Simulation summary

[rev-vdW-DF2] the reaction MoBr2* → MoBr* + Br* on Si-terminated tetragonal MoSi2(112) precovered with 12.1 O per nm², 1.24 nm² cell (remark: the layer has a lower arrangement that the search missed; the saddle has no imaginary mode on a rigid slab; the surface itself rearranges; may include a further rebuilding of the surface): dTS(Mo-Br), breaking bond = 3.00 Å, Bader charge on the adsorbate in the transition state (net) = -0.03 e, ΔE_ZPE‡ for the forward reaction = -0.01 eV
[rev-vdW-DF2] surface reaction MoO2Br2* + B* ⟶ MoO2Br* + BBr* on the Mo(110) slab: dTS(Mo-Br), breaking bond = 3.27 Å, Br-B bond length in the transition state (forming bond) = 2.55 Å, TS imaginary mode frequency with a frozen slab (absolute value) = 61 cm⁻¹, Bader charge on the adsorbate in the transition state (net) = -2.87 e, ΔE_ZPE‡ for the forward reaction = -0.02 eV